PtC8S4F12 [P21/c]
functional: hybrid DFT (HSE06)
calculated band gap Eg: 1.49 eV